Computed values

Cs2CoS2F [P-3m1, trigonal], Tl_Cs, 1 in 8; PBEsol; computed maximum gap around the Fermi energy 0.740 eV; computed highest occupied to lowest unoccupied eigenvalue gap 0.740 eV
MgScGa [P63/mmc], neutral Ga vacancy, 36-atom cell, from the pure elements; BEEF-vdW (remark: doubtful: it includes the strain energy of another functional's geometry); formation enthalpy 2.18 eV
SrLaO4 [Cm]; r2SCAN; minimum interatomic distance 1.368 angstrom
BaZnGa [P-6m2], Si substituting for Ga, 1 in 8; PBEsol; substitutional energy -0.29 eV
BaCrS2 [P4/nmm, tetragonal], (1 0 0) surface plane, 11.4 Å film; PBEsol; total magnetic moment per atom 1.00 μB/atom
Pd3Ag2Sn [Cmmm, orthorhombic]; PET-OMat-S (machine-learned potential) (remark: without LO-TO splitting); highest phonon wavenumber at q = 0 (without LO–TO splitting) 178 1/cm
Hf4FePt [P4/mcc, tetragonal], Os_Fe, 1 in 4; HISS; DOS within ~0.4 eV of E_F 0.637 states/eV per atom
Sn4Ge3 [P1], neutral Li interstitial, 28-atom cell, Ge-rich; PBEsol; formation enthalpy -0.43 eV
La6SbBi5 [C2/m]; HSE12s; computed energy band gap 0.00 eV
ScPd [Cmcm, orthorhombic], (0 0 1) surface plane, 8.9 Å film; r2SCAN+D3(BJ)-ATM; DOS within ~0.2 eV of E_F 0.874 states/eV per atom
Ti2AgAl3 [Cmmm, orthorhombic], (0 1 0) surface plane, 18.6 Å film; LDA; work function Φ 4.35 eV
MnRhPtAl [F-43m, cubic]; PBEsol; cell volume per atom 13.8 A^3/atom